Calculated properties

alpha-quartz SiO2 (space group P3221), Ge on Si's site next to interstitial H, charge +1, C1 symmetry, local vibrational mode: the highest of 2, mainly a stretch of O-H / r2SCAN meta-GGA (remark: rough, as the stretch pulls hard on its neighbours) / harmonic wavenumber: 3233 cm-1 / harmonic wavenumber (72-site cell, one k-point): 3381 cm-1 / harmonic wavenumber (D in place of the defect's H): 2359 cm-1 / harmonic wavenumber (¹⁸O in place of ¹⁶O at an O 0.99 Å from the defect's H): 3222 cm-1
a-InGaZnO4, Ga atom (bonded to 6 O; 2.54 Å from the defect) at interstitial H (charge -1; as a hydroxyl; nearest metals Ga at 2.4 Å, Ga at 2.5 Å, Ga at 2.7 Å, In at 2.8 Å and Ga at 2.9 Å) / r2SCAN meta-GGA (remark: such values missed their lab check; a learned potential made the glass; it may ionize in a larger cell; metals trap two of the electrons, and in HSE06 such forms are almost never as stable as charge +1) / quadrupole coupling C_Q of ⁷¹Ga: -17.8 MHz / field-gradient asymmetry η: 0.77